| compound | functional | remark | migration barrier of the pair of substitutional Mg and a vacancy on Al sites (along [310]) [eV] | migration barrier of the pair of substitutional Mg and a vacancy on Al sites (along [-130]) [eV] | migration barrier of the Mg interstitial or interstitialcy (along [310]) [eV] | migration barrier of the Mg interstitial or interstitialcy (along [-130]) [eV] |
|---|---|---|---|---|---|---|
| Mg diffusion along the Al Σ5(001) twist GB (fcc) | PBEsol | the same calculation in r2SCAN missed its lab check | 0.49 | 0.54 | 0.67 | 0.67 |